formula & system & method & remark & result \\
\hline
transition state of the gas-phase abstraction Rh(MeCp)(chd) + OH → Rh(cyclo[CH2CHCHCHCHCH])(MeCp) + H2O & doublet path; chd: 1,3-cyclohexadiene & ωB97X-D3(BJ) & - & magnitude of the imaginary frequency 1674 cm-1; Rh-O distance (additional bond between the two reactants) 2.10 Å; Rh-O Mayer bond order (additional bond between the two reactants) 0.48; total Hirshfeld charge on the first reactant's atoms 0.17 e; net spin population on the first reactant's atoms 0.92 \\
transition state of the gas-phase ligand exchange Co(acac)2 + SiCl4 → Co(acac)Cl + SiCl3OC(CH3)(CHC(CH3)(O)) & quartet path, step 2 of 2; acac: acetylacetonate & ωB97X-D3(BJ) & - & magnitude of the imaginary frequency 74 cm-1; total Hirshfeld charge on the first reactant's atoms 0.23 e; net spin population on the first reactant's atoms 2.92 \\
the transition state of the gas-phase ligand exchange RhF6 + Zn(C2H5)2 → Rh(C2H5)F5 + Zn(C2H5)F & quartet path, step 1 of 2 & ωB97X-D3(BJ) & - & magnitude of the imaginary frequency 71 cm-1; F-Zn distance (shorter additional bond between the two reactants) 2.00 Å; F-Zn Mayer bond order (shorter additional bond between the two reactants) 0.33; F-Zn distance (longer additional bond between the two reactants) 2.08 Å; F-Zn Mayer bond order (longer additional bond between the two reactants) 0.26; total Hirshfeld charge on the first reactant's atoms -0.86 e \\
the transition state of the gas-phase ligand exchange MoOCl4 + Al(N(CH3)2)3 → MoO(N(CH3)2)Cl3 + Al(N(CH3)2)2Cl & singlet path & ωB97X-V & - & magnitude of the imaginary frequency 37 cm-1; total Hirshfeld charge on the first reactant's atoms 0.02 e \\
transition state of the gas-phase abstraction Al(CH3CH(CH3)O)(CH3)2 + H → Al(CH3CH(CH2)O)(CH3)2 + H2 & doublet path & ωB97X-D3(BJ) & - & magnitude of the imaginary frequency 1086 cm-1; Al-H distance (additional bond between the two reactants) 2.23 Å; Al-H Mayer bond order (additional bond between the two reactants) 0.18; total Hirshfeld charge on the first reactant's atoms -0.01 e; net spin population on the first reactant's atoms 0.73 \\
TS for the abstraction B(CH3)3 + OH → B(CH2)(CH3)2 + H2O in the gas phase & doublet path & ωB97X-D3(BJ) & - & magnitude of the imaginary frequency 424 cm-1; total Hirshfeld charge on the first reactant's atoms 0.06 e; net spin population on the first reactant's atoms 0.30 \\
the transition state of the gas-phase protolysis Nb(CH3O)5 + N2H4 → Nb(NH2NH)(CH3O)4 + CH3OH & singlet path & ωB97X-D3(BJ) & - & magnitude of the imaginary frequency 733 cm-1; total Hirshfeld charge on the first reactant's atoms 0.03 e \\
transition state of the gas-phase oxidative addition Ru(PhEt) + PH3 → RuH(PhEt)(PH2) & singlet path; PhEt: ethylbenzene & ωB97X-D3(BJ) & - & magnitude of the imaginary frequency 163 cm-1; total Hirshfeld charge on the first reactant's atoms 0.03 e \\
transition state for protolytic cleavage in the gas-phase reaction of RuOF4 and HN(CH3)2 to form RuO(N(CH3)2)F3 plus HF & singlet path & ωB97X-D3(BJ) & - & magnitude of the imaginary frequency 629 cm-1; total Hirshfeld charge on the first reactant's atoms -0.20 e \\
transition state of the gas-phase protolysis SiH(N(CH3)2)3 + HCOOH → SiH(N(CH3)2)2(OCHO) + HN(CH3)2 & singlet path & ωB97X-D3(BJ) & - & magnitude of the imaginary frequency 76 cm-1; total Hirshfeld charge on the first reactant's atoms 0.34 e \\
TS of the protolysis TaF5(g) + CH3C(O)OH(g) → Ta(CH3C(O)O)F4(g) + HF(g) & singlet path & ωB97X-D3(BJ) & - & magnitude of the imaginary frequency 183 cm-1; total Hirshfeld charge on the first reactant's atoms -0.04 e \\
transition state of the gas-phase ligand exchange NbBr5 + Al(N(CH3)2)3 → Nb(N(CH3)2)Br4 + Al(N(CH3)2)2Br & singlet path, step 2 of 2 & ωB97X-D3(BJ) & - & magnitude of the imaginary frequency 27 cm-1; total Hirshfeld charge on the first reactant's atoms 0.01 e \\
transition state of the gas-phase protolysis TiCpCl3 + CH3OH → Ti(CH3O)Cl3 + CpH & singlet path & ωB97X-D3(BJ) & - & magnitude of the imaginary frequency 1262 cm-1; total Hirshfeld charge on the first reactant's atoms -0.11 e \\
the transition state of the gas-phase abstraction Cu(dmap)2 + CH3 → Cu(CH3N(CH3)CH2C(CH3)O)(dmap) + CH4 & singlet path; dmap: 1-dimethylamino-2-propoxide & ωB97X-D3(BJ) & spin-contaminated & magnitude of the imaginary frequency 1079 cm-1; total Hirshfeld charge on the first reactant's atoms 0.06 e; magnitude of the net spin population on the first reactant's atoms 0.60 \\
the transition state of the gas-phase abstraction Pt(CH3)2(cod) + O → Pt(CH2)(CH3)(cod) + OH & triplet path; cod: 1,5-cyclooctadiene & ωB97X-D3(BJ) & - & magnitude of the imaginary frequency 1828 cm-1; Pt-O distance (additional bond between the two reactants) 2.28 Å; Pt-O Mayer bond order (additional bond between the two reactants) 0.60; C-O distance (additional bond between the two reactants) 2.31 Å; C-O Mayer bond order (additional bond between the two reactants) 0.13; total Hirshfeld charge on the first reactant's atoms 0.31 e \\
TS of the protolysis WBr5(g) + CH3CH(CH3)OH(g) → W(CH3CH(CH3)O)Br4(g) + HBr(g) & doublet path & ωB97X-D3(BJ) & - & magnitude of the imaginary frequency 916 cm-1; total Hirshfeld charge on the first reactant's atoms -0.12 e; net spin population on the first reactant's atoms 1.00 \\